Computed values

* (101)-oriented alpha-cristobalite SiO2 with 4.9 Q3 Si-OH surface sites per nm², band of the bend of OH bonded to Si (mixed with the rock of CH3 bonded to N; the highest in wavenumber of 3 such; one mode per cell) at the reacting site after the step O-H* + HfCp(NMe2)3 → O-Hf(C5H5)(NMe2)2* + HNMe2, 1.6 nm² supercell: r2SCAN+rVV10 (remark: the product may have lower forms) share of the named motion in the band 47 %
* clean 2×1-reconstructed Si(001) surface, band of the rock of SiH3 bonded to C (mixed with the motion of the slab's own bonds; skeletal bend at C bonded to four Si; the lower in wavenumber of 2 such; one mode per cell) at the reacting site after the step SiH4(g) → SiH3* + H* (at the two atoms of one dimer (bare Si and bare C)), 2.4 nm² supercell: r2SCAN+rVV10 (remark: the structure has an imaginary mode, so may not be a minimum; the product may have lower forms) share of the named motion in the band 23 %
* hydroxyl-covered (0001) face of alpha-Al2O3 with 15.3 bridged OH groups/nm², band of the rock of CH3 bonded to Si (the 2nd highest in wavenumber of 3 such; 2 modes per cell) at the reacting site after the step O-H* + SiMe3(NMe2) → O-SiMe3* + HNMe2, 1.4 nm² supercell: r2SCAN+rVV10 (remark: the product may have lower forms) share of the named motion in the band 61 %
* hydroxylated monoclinic HfO2(-111) slab carrying 2.3 bridging and 2.3 terminal OH groups per square nanometer, band of the skeletal bend at C bonded to C and three F (mixed with the skeletal bend at C bonded to C and two O; the highest in wavenumber of 4 such; one mode per cell) at the reacting site after the step OH* + CF3COOH → O2CCF3* + H2O, 1.3 nm² supercell: r2SCAN+rVV10 (remark: the product may have lower forms) share of the named motion in the band 47 %
* clean Ge(001)-2×1, band of the rock of SiH2 bonded to Ge and Si (mixed with the rock of SiH3 bonded to Si; one mode per cell) at the reacting site after the step Si2H6(g) → Si2H5* + H* (at neighbouring atoms of two dimers in one row (bare Ge and bare Ge)), 2.6 nm² cell: r2SCAN+rVV10 (remark: the product may have lower forms) share of the named motion in the band 63 %
* β-Si3N4(0001) covered with NH2 (6.0 nm⁻²) and NH (6.0 nm⁻²), band of the rock of CH3 bonded to Si (mixed with the antisymmetric Si-C stretch of CH3 bonded to Si; the 3rd highest in wavenumber of 3 such; one mode per cell) at the reacting site after the step N-H* + SiMe2(NMe2)2 → N-SiMe2(NMe2)* + HNMe2, 1.5 nm² supercell: r2SCAN+rVV10 (remark: the product may have lower forms) share of the named motion in the band 53 %